Calculations on an O atom (bonded to 2 Ga and 1 Zn; 3.74 Å from the defect) at an O vacancy holding one H (charge +1; as H on metal; the missing O was bonded to 2 Ga and 1 Zn; nearest metals Ga at 1.8 Å, Zn at 2.0 Å, Ga at 2.8 Å, Ga at 3.5 Å and Ga at 3.6 Å) in non-crystalline Ga-Zn oxide of metal composition Ga:Zn = 1:1 with r2SCAN meta-GGA (remark: not checked against measurements; a learned potential made the glass; without the cell's charged background, about 0.2 eV higher per unit of positive charge; with the core hole its sign may differ) yield an initial-state O 1s binding-energy shift (relative to its element's mean in the defect-free film) of 0.24 eV and an initial-state O 1s binding-energy shift (relative to the same atom without the defect) of 0.02 eV. Calculations on an O atom (bonded to 1 In and 2 Ga; 3.98 Å from the defect) at an O vacancy holding one H (charge -1; as H on metal; the missing O was bonded to 1 In and 3 Ga; nearest metals Ga at 1.8 Å, Ga at 2.0 Å, In at 2.5 Å, Ga at 2.5 Å and Ga at 3.1 Å) in amorphous In-Ga-Zn oxide (In:Ga:Zn = 1:4:1) with r2SCAN meta-GGA (remark: not checked against measurements; a learned potential made the glass; metals trap two of the electrons, and in HSE06 such forms are almost never as stable as charge +1; without the cell's charged background, about 0.2 eV higher per unit of positive charge; with the core hole its sign may differ) yield an initial-state O 1s binding-energy shift (relative to its element's mean in the defect-free film) of 0.11 eV and an initial-state O 1s binding-energy shift (relative to the same atom without the defect) of -0.19 eV.